First-principles data

- bare Co(0001) substrate, ordered monolayer of the carboxylic acid C5H10O2 (R-COOH → RCOO* + ½ H2, R = butyl), 5.44 × 10¹⁴ molecules/cm², 2 per cell: r2SCAN+rVV10 on rev-vdW-DF2 geometries (remark: not checked against measurements; uncertain by about 0.2 μB) m_spin(coated FM slab) − m_spin(uncoated FM slab) 0.2 μB per molecule